We ran PBEsol+SOC on HfTiNiSi3 (space group Amm2) and found that its near-Fermi-level density of states (DOS, window half-width ≈ 0.2 eV) is 0.722 states/eV per atom. We ran PBEsol on a (110) thin film of Sc5GeS4 (about 12 Å thick ({210} on the underlying cubic axes), with Y for the outermost Sc) and found that its near-Fermi-level density of states (DOS, window half-width ≈ 0.2 eV) is 0.469 states/eV per atom. When a sheet of Sn3Se4 (space group R-3m) (2 layers) is calculated with PBEsol (remark: doubtful), the near-Fermi-level density of states (DOS, window half-width ≈ 0.2 eV) is 0.487 states/eV per atom. We ran r2SCAN+rVV10 on the (100) surface of MoCoGa (space group I4mm) (11.0 Å film) and found that its near-Fermi-level density of states (DOS, window half-width ≈ 0.2 eV) is 0.575 states/eV per atom, its spin polarization near E_F is -2.14 % and its largest local spin magnetic moment μ_spin is 1.673 μ_B. When the (001) surface of Ti2AlO5 (space group Cmcm) (19.3 Å film) is calculated with LDA, the near-Fermi-level density of states (DOS, window half-width ≈ 0.2 eV) is 0.530 states/eV per atom. When the (110) surface of Ni3CuAl2 (space group P4/mmm) (6.1 Å film) is calculated with HSE06, the near-Fermi-level density of states (DOS, window half-width ≈ 0.2 eV) is 0.265 states/eV per atom. We ran r²SCAN on a (110) slab of cubic TaNi2Ga (space group Fm-3m) (4.2 Å film) and found that its near-Fermi-level density of states (DOS, window half-width ≈ 0.2 eV) is 0.546 states/eV per atom. When a (110) slab of tetragonal Pt2Pd3Cu (space group P4/mmm) (7.8 Å film) is calculated with r²SCAN, the near-Fermi-level density of states (DOS, window half-width ≈ 0.2 eV) is 1.353 states/eV per atom. When tetragonal ScTiP (space group P4/nmm) is calculated with rev-vdW-DF2, the near-Fermi-level density of states (DOS, window half-width ≈ 0.2 eV) is 0.937 states/eV per atom. When the (10-10) surface of Nb2PtGa3 (space group P63/mmc) (4.5 Å film) is calculated with r²SCAN, the near-Fermi-level density of states (DOS, window half-width ≈ 0.2 eV) is 0.901 states/eV per atom. When a (111) film of Mg3Ga (about 12 Å thick, with Al for the outermost Ga) is calculated with HISS (remark: doubtful), the near-Fermi-level density of states (DOS, window half-width ≈ 0.2 eV) is 0.297 states/eV per atom. We ran MS-PBEl on tetragonal BaIr2BAs (space group I4mm) and found that its near-Fermi-level density of states (DOS, window half-width ≈ 0.2 eV) is 0.284 states/eV per atom. When Ge3Se4 (space group C2/m) is calculated with PBEsol, the near-Fermi-level density of states (DOS, window half-width ≈ 0.2 eV) is 0.345 states/eV per atom. When a 2D form of monoclinic MoReS3Se (space group Cm) (3 layers) is calculated with HSE06+D3(BJ), the near-Fermi-level density of states (DOS, window half-width ≈ 0.2 eV) is 0.349 states/eV per atom. When a (110) slab of tetragonal V3Au2 (space group I4/mmm) (4.3 Å film) is calculated with PBEsol, the near-Fermi-level density of states (DOS, window half-width ≈ 0.2 eV) is 0.931 states/eV per atom. We ran HSE06 on a (11-20) slab of rhombohedral CoAuSn4 (space group R-3m) (13.4 Å film) and found that its near-Fermi-level density of states (DOS, window half-width ≈ 0.2 eV) is 0.332 states/eV per atom.